Simulation summary

We ran r2SCAN meta-GGA on monoclinic K2Mn2Si3O9 (space group Pc, no. 7) and found that its volume per atom is 14.0 A^3/atom.
We ran AFQMC on cohesion (against r2SCAN+rVV10) on orthorhombic strontium magnesium phosphide (Sr2MgP2) (space group Cmc21, no. 36) and found that its AFQMC correction to the cohesive energy is -0.20 eV/atom.
When monoclinic Ga3SiCN3 (space group Pm, no. 6) is calculated with AFQMC on cohesion (with the RPA's size correction), the auxiliary-field QMC cohesive energy E_coh is 5.09 eV/atom and the correlation fraction of the cohesive energy (E_coh^corr/E_coh) is 41 %.
When Zr6MnBi2 (space group P-62m) (double counting: fixed, kelvin: 600) is calculated with r2SCAN+DMFT at 600 K with a fixed double counting, paramagnetic, the band gap of the paramagnetic state from DMFT is 0.0 eV, the ratio of the DMFT effective mass to the band mass is 1.20, the electronic specific heat coefficient γ per formula unit from dynamical mean-field theory is 32.6 mJ/(mol K²), the largest long-lived local moment along one axis in paramagnetic DMFT is 0.90 μ_B and the largest single-axis instantaneous local moment from dynamical mean-field theory is 2.17 μ_B.
When monoclinic gallium ruthenium oxide (GaRuO4) (space group P2/c, no. 13) is calculated with r2SCAN meta-GGA, the magnetic moment per atom is 0.00 μB per atom.
When hexagonal neptunium plutonium boride (NpPuB4) (space group P6/mmm, no. 191) is calculated with r2SCAN meta-GGA, the volume per atom is 11.5 A^3/atom.
When monoclinic antimony monoiodide (space group C2/m, no. 12) is calculated with optB86b-vdW, the magnetic moment per atom is 0.00 μB per atom.
We ran AFQMC on the volume (against r2SCAN) on Al2Ge2O7 (space group C2/c) and found that its AFQMC volume correction is 0.2 %.